Simulation summary

DFT (r2SCAN) run on Ge2MoN4 in P-6m2 finished: bulk modulus = 92 GPa
r²SCAN+D4 run on Au5Bi2Sb4 in C2/c, (13-4) surface finished: work function = 4.59 eV
DFT (r2SCAN) run on Ti2Sn2N in P-3m1 finished: formation energy = -0.79 eV/atom
DFT (r2SCAN) run on AlCoMo4Ti2(12-38) surface in R-3m finished: surface energy = 2.70 J/m2
DFT (r2SCAN) run on Mg5InGa6Al3Te20 in C2 finished: bulk modulus = 29 GPa
r²SCAN+rVV10 run on La2SbF3 in P-3m1 finished: net magnetic moment = 0.00 μB/atom
LAK run on Mg23Ca24Ba24Si3P46 in Cm finished: density = 3.26 g/cm³, energy above competing phases = 29 meV/atom
r²SCAN+D4 run on MoTiTe4 in C2/m finished: formation energy = -0.52 eV/atom